Crystal; System; Method; Remark; Adsorption energy before reaction (negative if bound) [eV]; Reaction energy (from the separated reactants to the product) [eV]; Reaction energy (from the separated reactants to the product, at the best site found) [eV]
SiO₂(101) surface in the α-cristobalite phase with a silanol number of 4.9 OH/nm² (single silanols); "etch step (*O)2HfF2 + HCl(g) → (*O)HfClF2···*OH (HCl adding across the Hf-O back bond; once the site has reacted with 1 HF; Hf in place of the reacting Si atom; the site also has a dative bond to *OH), A_cell = 1.63 nm²"; r2SCAN+rVV10; not checked against measurements; -0.46; -0.61; -0.74
Si(110), with one H on each top Si atom; etch step (*Si)(*SiH)2SiH + NH3(g) → (*SiH)2SiH(NH2) + *SiH (NH3 breaking the Si-Si back bond), 1.25 nm² cell; RPBE//r2SCAN+rVV10; not checked against measurements; 0.04; 0.61; 0.58